formula; system; method; remark; lower bound on the transition state's imaginary frequency [cm-1]
SiO2 (amorphous, OH coverage 4.1 nm⁻²); reaction O-H* + SiH3Cl → O-SiH3* + HCl (first ligand exchange), 1.45 nm² cell; r2SCAN+rVV10; "one patch of a glass that a learned potential made; so low a frequency is only rough"; 116